{"compound": "Ge(111), with one H on each top Ge atom", "system": "etch step (*Ge)SiF3 + HF(g) → *GeH + SiF4(g) (HF breaking the last Si-Ge back bond), 1.25 nm² cell", "method": "r2SCAN+rVV10", "zero-point vibrational energy (ZPVE) correction to the barrier height from the adsorbed state [eV]": -0.11, "ΔZPE (separated reactants → TS) [eV]": -0.06, "ZPE correction to E_ads (before reaction) [eV]": 0.06, "zero-point contribution to ΔE_rxn from separated reactants to separated products [eV]": 0.02}